Formula & System & Functional & Remark & Result \\
\hline
Al at the Ir(111)/TiN(111) coincidence interface with Ti-terminated TiN & solute coverage 1 atom per 1.02 nm², 16:13 coincidence cell, 13.9° rotation, TiN strained 0.8% and 0.8% & r2SCAN & not checked against measurements; an idealized interface, with no sites tried inside the TiN & E$_{seg}$,min (from a bulk Ir substitutional site, negative if bound) -0.04 eV \\
Zn solute atom at the [001] symmetric tilt Σ5 (210) grain boundary in face-centred cubic Ir & Ir substitutional site, 1.8 Å off the boundary plane, 1 solute/0.83 nm² & r2SCAN & this method missed its lab check & segregation energy from substitutional solution in bulk iridium (negative when the solute is bound) -0.10 eV \\
Cl at the coincidence interface of Ir(111) with two sheets of graphene & one solute atom per 0.83 nm², matched at 13:16 surface cells, rotated by 13.9°, graphene strained by -0.5% and -0.5% & RPBE+D4 & not checked against measurements; an idealized interface, with no sites tried inside the graphene & E$_{seg}$,min (from a bulk Ir substitutional site, negative if bound) -4.47 eV \\
Ru at the Ir(111)/α-quartz SiO$_{2}$(0001) coincidence interface with O-terminated SiO$_{2}$ & substitutional on Ir (0.7 Å from the interface plane, one solute per 0.83 nm²), 13:4 commensurate cells, misorientation 13.9°, SiO$_{2}$ strains -0.4% and -0.4% & r2SCAN & not checked against measurements; an idealized interface, with no sites tried inside the SiO2; the partner has distorted & segregation energy from substitutional solution in bulk iridium (negative when the solute is bound) -0.39 eV \\
P at the metal/ceramic-type coincidence boundary joining Ir(111) to the Si-terminated (111) face of 3C-SiC & substitution at the most open Ir site, coverage one solute per 0.77 nm², 4 and 3 surface cells matched, relative rotation 30°, SiC strained 1.9% and 1.9% & r2SCAN & not checked against measurements; an idealized interface, with no sites tried inside the SiC & segregation energy from substitutional solution in bulk iridium (negative when the solute is bound) -1.48 eV \\
Ti at the coincidence interface of Ir(111) with β-Si3N4(0001) & most stable interstitial site, one solute atom per 1.60 nm², matched at 25:3 surface cells, rotated by 30°, Si3N4 strained by 3.2% and 3.2% & r2SCAN & not checked against measurements; an idealized interface, with no sites tried inside the Si3N4 & segregation energy from substitutional solution in bulk iridium (negative when the solute is bound) -0.58 eV \\
F dopant at the coincident-lattice interphase boundary between Ir(111) and body-centred cubic Ta(110) & substituting for Ir on the interface plane, one solute atom per 0.77 nm², matched at 6:5 surface cells, rotated by 19.5°, Ta strained by 0.8% and -1.3% & r2SCAN & not checked against measurements; an idealized interface, with no sites tried inside the Ta; the solute relaxes over 1 Å off that site & segregation energy from substitutional solution in bulk iridium (negative when the solute is bound) -2.16 eV \\
Cl at the Ir(111)/TaN(0001) coincidence interface with Ta-terminated WC-type TaN & most stable interstitial site, one solute atom per 1.02 nm², matched at 16:13 surface cells, rotated by 13.9°, TaN strained by 2.7% and 2.7% & r2SCAN & not checked against measurements; an idealized interface, with no sites tried inside the TaN & segregation energy from substitutional solution in bulk iridium (negative when the solute is bound) -1.06 eV \\